DFT results

wurtzite gallium mononitride, substitutional Sc on the Ga site complexed with substitutional Ca on the Ga site (Sc_Ga–Ca_Ga), charge +1, spin 1, about Cs symmetry, nucleus: Ga with 4 N at 1.92 to 1.96 Å, 1.96 Å from the atom with the most spin, mean of 2 alike / HSE06 (remark: the isotropic part lacks core polarization) / gallium-69 hyperfine parameter along the principal axis of weakest coupling: -48.1 MHz / gallium-69 hyperfine parameter along the principal axis of second-strongest coupling: -50.3 MHz / ⁶⁹Ga principal hyperfine coupling constant (largest in magnitude): -51.3 MHz
monoclinic gallia, substitutional Ge on the Ga site complexed with substitutional Be on the Ga site (Ge_Ga–Be_Ga), charge +1, spin 1/2, on the Ga site with 4 O at a mean 1.84 Å and the Ga site with 4 O at a mean 1.84 Å, about C1 symmetry, nucleus: Ga with 6 O at 1.91 to 2.09 Å, 2.09 Å from the atom with the most spin / HSE06 (remark: the isotropic part lacks core polarization) / gallium-69 hyperfine parameter along the principal axis of weakest coupling: -50.4 MHz / gallium-69 hyperfine parameter along the principal axis of second-strongest coupling: -50.9 MHz / ⁶⁹Ga principal hyperfine coupling constant (largest in magnitude): -53.4 MHz
zinc-blende gallium monoarsenide, substitutional Hf on the Ga site (Hf_Ga), charge 0, spin 1/2, about D2 symmetry, nucleus: Ga with 4 As at 2.44 to 2.46 Å, 4.06 Å from the atom with the most spin, mean of 4 alike / HSE06 (remark: the isotropic part lacks core polarization) / gallium-69 hyperfine parameter along the principal axis of weakest coupling: 14.9 MHz / gallium-69 hyperfine parameter along the principal axis of second-strongest coupling: 15.3 MHz / ⁶⁹Ga principal hyperfine coupling constant (largest in magnitude): 16.0 MHz